Simulation summary

* B19 CdAu: LAK (remark: not checked against measurements) ballistic conductance per area (across the (001) plane) 0.781 ×10¹⁵ S/m², ballistic conductance per area (across the (100) plane) 0.817 ×10¹⁵ S/m², ballistic conductance per area (across the (010) plane) 0.807 ×10¹⁵ S/m², ballistic conductance per area (across the (110) plane) 0.810 ×10¹⁵ S/m², ballistic conductance per area (across the (101) plane) 0.813 ×10¹⁵ S/m², ballistic conductance per area (across the (011) plane) 0.792 ×10¹⁵ S/m²